Simulation summary

According to r²SCAN, Zr$_2$NbAl$_2$ intermetallic (P4/mbm) has a ρ × λ (worst axis) of 21.7 ×10⁻¹⁶ Ω m². At the r²SCAN level, Pd$_8$SiAs$_2$ (C2/m) shows a cell volume per atom of 15.0 Å³ per atom.